Calculated properties

formula	space group	case	functional	result
cesium potassium gold antimonide (CsK2Au3Sb2)	R-3m	barium-for-cesium substitution, site fraction 1/4	r²SCAN	lattice constant a 6.383 Å; lattice constant c 21.51 Å; mean distance from the doped site to its 18 nearest neighbours 4.034 Å; change in volume per atom -2.906 %
cobalt antimonide (Co2Sb3)	R-3c	-	r²SCAN	lattice constant a 6.484 Å; lattice constant c 15.72 Å